SnSi$_7$ (Amm2), +0.75% uniaxial strain along [001]
functional: r2SCAN
strain energy: 0.445 meV atom⁻¹
applied uniaxial stress (σ > 0 for tension): 0.884 GPa

Zn$_2$Pd$_2$SrBa (P$\bar{3}$m1)
functional: PBEsol
ħω_p (directional average): 4.257 eV
intraband plasma energy for polarisation parallel to the basal plane: 4.939 eV
ω$_p$ ∥ c: 2.362 eV
ρ × λ (directional average): 18.77 10⁻¹⁶ Ω m²
resistivity–mean free path product in the basal plane: 14.29 10⁻¹⁶ Ω m²
product of resistivity and electron mean free path along the c direction: 50.33 10⁻¹⁶ Ω m²

Mg$_2$BaP$_2$ (I4/mmm)
functional: r2SCAN
remark: without LO-TO splitting
highest-frequency Γ mode without LO–TO splitting: 354 1/cm

M'-LuTaO4 (P2/c), -2.4% biaxial strain in the (100) plane
functional: r2SCAN
remark: without LO-TO splitting
highest-frequency Γ mode without LO–TO splitting: 825 1/cm

ZrO2 (P42/nmc), +3% shear strain between [100] and [001]
functional: PBEsol
lowest zone-center optical phonon frequency (negative if imaginary): 118.0 1/cm
mean high-frequency relative permittivity: 5.580
long-wavelength refractive index n$_∞$ averaged over polarisation directions: 2.362
experiment: ZrO2 (tetragonal, P42/nmc): refractive index = 2.05 (film, visible region, approximate); unstrained ZrO2 (tetragonal, P42/nmc): electronic permittivity = 4.9 (orientation average)

AlIrHfMg (F$\bar{4}$3m)
functional: HSE06
remark: without LO-TO splitting
highest-frequency Γ mode without LO–TO splitting: 344 1/cm

PdCoZr$_4$ (P4/mmm)
functional: MACE-MPA-0 (machine-learned potential)
remark: without LO-TO splitting
highest-frequency Γ mode without LO–TO splitting: 210 1/cm

PdBaSi$_2$ (R$\bar{3}$m)
functional: PET-OMAD-S (machine-learned potential)
compression modulus: 69 GPa

PdCuY$_2$ (Fm$\bar{3}$m)
functional: PET-MAD-S 1.6 (machine-learned potential)
E$_f$: -0.58 eV atom⁻¹

Bi$_2$O$_2$Te (I4/mmm), +3% uniaxial strain along [001]
functional: r2SCAN+D3(BJ)
mean atomic volume: 20.4 Å3/atom

ReTaS$_3$Te (P3m1)
functional: r2SCAN+D3(BJ)
net spin moment: 0.17 μB per atom

TaAlO$_4$ (C2/c)
functional: HSE06
remark: doubtful
calculated minimum direct band gap: 5.394 eV

Zr2Ag2AlGa (P-6m2)
functional: r2SCAN+SOC
near-Fermi-level density of states (DOS, window half-width ≈ 0.4 eV): 0.583 states/eV per atom

Pb2Zn3S3Te2 (R3m)
functional: r2SCAN+SOC
near-Fermi-level density of states (DOS, window half-width ≈ 0.2 eV): 0.156 states/eV per atom

TiAg$_4$Te$_4$ (I$\bar{4}$2m), -1.5% biaxial strain in the (110) plane
functional: PBEsol
lowest zone-center optical phonon frequency (negative if imaginary): 31.58 1/cm

NaSbOCl$_4$ (C2/m)
functional: r2SCAN+D3(BJ)
compression modulus: 28 GPa